At the PET-OMAD-S (machine-learned potential) level, the (110) surface of Y8Zn2In (space group C2/m) (4.8 Å film) shows an E_surf of 0.99 J/m^2. At the MACE-MPA-0+D3(BJ) (machine-learned potential) level, La3GaAl4O12 (space group Cm, #8) shows a bulk modulus B_0 of 112 GPa. According to BLYP, RuCo2Rh3Al6 (space group Pmm2, #25) has a density of states within about 0.4 eV of the Fermi energy of 0.294 states/eV per atom. At the PET-OMat-S (machine-learned potential) level, the neutral point defect V_{Si} (next to 8 Nb and 2 Si) in Nb6Si5 (space group C2/c, #15) (44-atom simulation cell, Si-rich chemical potentials) shows a formation energy of 2.52 eV. At the LDA level, SrPdSi (space group P213) shows a density of states within about 0.4 eV of the Fermi energy of 0.320 states/eV per atom. At the GGA-PBEsol level, Pd2Mn3Ni2 (space group Fmm2, #42) (remark: doubtful) shows a net magnetization of 0.68 μB/atom. According to r²SCAN, Fe2CoPt3(001) (space group P2/m, #10) (13.0 Å thin film) has a net magnetization of 1.64 μB/atom. According to r²SCAN, Cd substituting for Au in ZrAu2 (space group I4/mmm) (1 in 18) has a length of lattice vector a of 3.575 Å, a c lattice constant of 8.861 Å, a mean distance between the dopant and its 10 nearest neighbours of 2.951 Å and a relative change in mean atomic volume of 0.695 %. At the HSE level, the neutral point defect Zn_{Cd} in CdHgZn2Te4 (space group Pmm2, #25) (32 atoms/cell) shows a calculated width of the largest electronic gap close to E_F of 1.292 eV and a calculated HOMO-LUMO gap of 1.292 eV. According to MACE-MPA-0 (machine-learned potential), TiTaCu(100) (space group P4/nmm, #129) (9.5 Å thin film) has an E_surf of 2.04 J/m^2. At the GGA-PBEsol level, the point defect In_{Sn} (site 3 of 3) in Sn4S4Se3Te (space group Cm, #8) (on 1 of 8 sublattice sites) shows a density of states within about 0.4 eV of the Fermi energy of 0.319 states/eV per atom. At the r²SCAN+SOC level, the neutral point defect Ta_{Al} in TaZnAl2 (space group P4/mmm, #123) (32 atoms/cell) shows a density of states within about 0.4 eV of the Fermi energy of 0.361 states/eV per atom.